With transition-state theory on optB88-vdW//r2SCAN+rVV10 (no better than guessing on published processes), we obtain for the initial uptake of isopropoxodimethylaluminium after the inhibitor bis(dimethylamino)dimethylsilane (100 Pa; a full layer wherever it stays) on bare Cu(111) versus amorphous SiO2 with 4.1 OH per nm² (precursor at 10 Pa) (remark: r2SCAN+rVV10 missed its lab check on sticking probabilities; first steps on ideal surfaces, not a film's selectivity; one patch of a glass that a learned potential made; the limits are for a further step that takes 1 s or no time; the reference surface relaxed to a lower form; the slab has a lower form; this approach missed its lab check on selectivity; uptake on Cu(111) may be too high; uptake on SiO2 is rough) a lower limit of log10 of the uptake rate on Cu(111) over that on SiO2 (350 °C) of 0.4 and a upper limit of log10 of the uptake rate on Cu(111) over that on SiO2 (350 °C) of 1.5.